Computed values

According to r2SCAN+rVV10, hexagonal Ba<sub>3</sub>La<sub>2</sub>Ge<sub>2</sub>Se<sub>4</sub> [P6<sub>3</sub>/mmc] has a net magnetic moment μ of 0.00 Bohr magnetons per atom.
At the r2SCAN meta-GGA level, ScGa2 [Cmcm] shows a 300 K resistivity of 8-nm-wide square nanowires calculated with the r²SCAN functional of 34.4 μΩ cm.
At the HSE06 hybrid DFT level, trigonal CeHfSbO<sub>6</sub> [P-31c] shows a theoretical bandgap energy of 3.41 eV.
At the r2SCAN meta-GGA level, rhombohedral Li<sub>4</sub>CdGa<sub>2</sub> [R-3m] shows a V/N of 15.8 Å3/atom.
According to r2SCAN meta-GGA, cubic Li<sub>3</sub>Zn [Pm-3m] has a shear modulus of 10.1 GPa and an E of 26.5 GPa.
According to r2SCAN+rVV10, monoclinic Tb<sub>2</sub>CoGeO<sub>6</sub> [P2<sub>1</sub>/c] (remark: 4f moments left out) has a largest atom-resolved magnetic moment of 2.54 Bohr magnetons, a saturation magnetization of 0.00 T and a FM stabilisation energy against the most favourable competing order of -5 meV per magnetic atom.
According to vdW-DF-cx, PtS2 [P2/m] has a net magnetic moment μ of 0.00 Bohr magnetons per atom.
According to r2SCAN+rVV10, trigonal KMgHF<sub>2</sub> [P-3m1] has a shear modulus of 46 GPa and an E of 111 GPa.
At the r2SCAN meta-GGA level, LaPdBi [F-43m] shows a net magnetic moment μ of 0.00 Bohr magnetons per atom.
At the r2SCAN meta-GGA level, TaNb2VIr4Ge4 [Pm] shows a density ρ of 13.28 g cm⁻³, a formation energy ΔE<sub>cp</sub> relative to the most competing phases of 154 meV/atom, an energy of cohesion of 6.32 eV/atom and a DOS at E<sub>F</sub> of 0.38 per eV per atom.
At the r2SCAN+U level, monoclinic Ba<sub>2</sub>U<sub>3</sub>O<sub>11</sub> [Cm] shows a V/N of 17.0 Å3/atom.
At the r2SCAN+D4 level, rhombohedral Ga<sub>3</sub>SiTe<sub>2</sub> [R3m] shows an enthalpy of formation of -0.18 eV/atom.
According to r2SCAN meta-GGA, rhombohedral Co<sub>5</sub>Be<sub>3</sub>GeSi [R3m] has a V/N of 9.5 Å3/atom.
According to phonons alone in r2SCAN, at 300 K, Sr2C12HF [P-6m2] has an electron mean free path λ at 300 K (r2SCAN, with any SOC correction) of 19.4 nm and a r2SCAN electron-phonon resistivity at 300 K, SOC-corrected where applicable of 8.47 μΩ cm.
At the r2SCAN+rVV10 level, tetragonal V<sub>7</sub>SbO<sub>20</sub> [P4/n] shows an ε<sub>s</sub> of 51.4.
According to r2SCAN meta-GGA, LaAg3Zn2 [P6/mmm] has a density ρ of 8.23 g cm⁻³, a formation energy ΔE<sub>cp</sub> relative to the most competing phases of 33 meV/atom, an energy of cohesion of 2.81 eV/atom and a DOS at E<sub>F</sub> of 0.52 per eV per atom.
At the r2SCAN meta-GGA level, the (112) surface of TaNiPt2 [I4/mmm] (no spin) shows a work function φ of 5.07 eV.
At the r2SCAN meta-GGA level, hexagonal Hf<sub>2</sub>IrAl<sub>3</sub> [P6<sub>3</sub>/mmc] shows a V/N of 16.6 Å3/atom.
According to r2SCAN meta-GGA, monoclinic K<sub>3</sub>Ag<sub>2</sub> [C2/c] has a theoretical bandgap energy of 0.00 eV.
According to r2SCAN+rVV10, orthorhombic Bi<sub>2</sub>MoTe<sub>2</sub> [Pmm2] has a net magnetic moment μ of 0.00 Bohr magnetons per atom.
At the r2SCAN+U level, tetragonal MgCoMnF<sub>6</sub> [P4<sub>2</sub>nm] shows a theoretical bandgap energy of 3.44 eV.
At the r2SCAN meta-GGA level, hexagonal ScWC<sub>2</sub> [P6<sub>3</sub>/mmc] shows an enthalpy of formation of -0.46 eV/atom.
At the r2SCAN meta-GGA level, orthorhombic Li<sub>2</sub>BC<sub>5</sub> [Cmcm] shows a net magnetic moment μ of 0.00 Bohr magnetons per atom.
At the r2SCAN+rVV10 level, the (100) face of orthorhombic InGaS<sub>2</sub> [Pnma] shows an ionisation energy of 6.43 eV.
According to HSEsol, LiBiSe2 [P41212] has a theoretical bandgap energy of 0.84 eV.
At the DFT (PBEsol) level, hexagonal CsNb<sub>6</sub>S<sub>8</sub> [P-6] shows a V/N of 18.1 Å3/atom.
According to r2SCAN+U, orthorhombic SrV<sub>2</sub>O<sub>4</sub> [C222<sub>1</sub>] has a V/N of 11.3 Å3/atom.
At the r2SCAN+rVV10 level, trigonal InAl<sub>2</sub>Sb<sub>3</sub> [P3m1] shows a density ρ of 4.78 g cm⁻³, a formation energy ΔE<sub>cp</sub> relative to the most competing phases of 14 meV/atom and an energy of cohesion of 3.30 eV/atom.
According to r2SCAN meta-GGA, Zr3SnO8 [I-42m] has an electronic contribution to the dielectric constant of 4.94, a wavenumber of the lowest optical phonon at the Γ point of 44 cm⁻¹, a max. Gamma-point phonon frequency (incl. LO/TO splitting) of 746 cm⁻¹ and a mean polar phonon frequency of 77 cm⁻¹.
According to r2SCAN+rVV10, the (10-11) face of hexagonal K<sub>3</sub>LiCuSiAs<sub>3</sub> [P-6] (remark: may be polar) has a surface energy of 0.53 J/m^2.
According to r2SCAN meta-GGA, the (01-18) face of rhombohedral Mg<sub>2</sub>HfTiN<sub>4</sub> [R-3m] has a surface energy of 1.19 J/m^2.
At the r2SCAN meta-GGA level, trigonal Hf<sub>6</sub>CO [P-31c] shows a net magnetic moment μ of 0.00 Bohr magnetons per atom.